At the r2SCAN+SOC level, tetragonal CaRh₂Ge₂ (I4/mmm, tetragonal) shows a D(E) averaged from about 0.2 eV below to about 0.2 eV above EF of 0.292 states/eV per atom. At the r2SCAN+rVV10 level, rhombohedral GeSbS₃ (R3m, rhombohedral) shows a D(E) averaged from about 0.2 eV below to about 0.2 eV above EF of 0.555 states/eV per atom, a shear modulus (VRH average) of 13.05 GPa, an isotropic Young's modulus in the Voigt–Reuss–Hill (VRH) scheme of 35.28 GPa, a C11 of 81.85 GPa, a C12 of 51.67 GPa and a C13 of 21.25 GPa.